Within r²SCAN, gallium at the Σ9 (221)[1-10] symmetric tilt grain boundary in bcc molybdenum (one solute per 0.89 nm² of boundary area) (remark: not checked against measurements) is found to have a solute energy at the most stable free-surface site on either side of the fracture, relative to substitutional solution in bulk Mo (negative = segregates) of -1.63 eV.